Simulation summary

According to ωB97M-V//PBE0-D3(BJ), the gas-phase reaction RuI3 + SiH4 → RuHI2 + SiH3I (remark: not checked against measurements) has a ΔH(298 K) of reaction of -11.6 kJ mol⁻¹, a Gibbs free energy of reaction at 298 K and 1 bar of -17 kJ mol⁻¹, a Gibbs free energy of reaction at 500 K and 1 bar of -21 kJ mol⁻¹ and a Gibbs free energy of reaction at 700 K and 1 bar of -27 kJ mol⁻¹.

According to ωB97X-D3(BJ), the product complex for the gas-phase ligand-exchange reaction WF6 + Al(CH3)3 → W(CH3)F5 + Al(CH3)2F (singlet state) has a d(W–F) for the bond broken by the reaction of 2.11 Å, a tungsten-fluorine bond order from Mayer analysis for the bond that the reaction breaks of 0.45, a d(Al–C) for the bond broken by the reaction of 4.28 Å, an aluminum-carbon bond order from Mayer analysis for the bond that the reaction breaks of 0.00, a separation of the tungsten and carbon atoms between which the reaction forms a bond of 2.12 Å and a tungsten-carbon bond order from Mayer analysis for the bond that the reaction forms of 1.09.

At the hybrid DFT (HSE06) level, an O vacancy near the interface of amorphous SiO2 on amorphous InGaZnO4 (1.5 Å into the amorphous SiO2 from interface 2, at a site bonded to 2 Si) (remark: one site in one model; one charge is only metastable; includes a wider rearrangement of the stack; not converged with the cell's size; this method missed its lab check; includes rebonding) shows a configuration coordinate displacement ΔQ for the +2/+1 transition of 26.2 amu^½ Å.

According to B3LYP-D4/C-PCM, the second transition state in the aqueous cleavage of the Si-B bond of SiH2(OH)-BH3⁻ (a cluster model of boron-doped silicon) by HF2⁻ (3 further explicit waters, etchant at 1 mol/L, direct path with no adduct; at this point: Si-F forms and Si-B breaks) (remark: continuum solvation is poor at so high a charge) has an internuclear distance of the scissile Si–B bond to the leaving group of 2.349 Å, an imaginary-mode frequency ν_i (magnitude) of 42 cm^-1, a length of the partially formed Si-F bond of 2.932 Å and an angle of the bond being formed to the leaving-group bond of 149 deg.